{"compound": "CdCl2", "space_group": "R-3m", "method": "PBE0", "ΔEf [eV/atom]": -1.25, "experimental value": "formation enthalpy = -391.5 kJ/mol (C19, 298.15 K)"}
{"compound": "CdCl2-type NiCl2", "space_group": "R-3m", "method": "RPBE", "remark": "it relaxed far from the starting structure", "ε(0)": 5.6}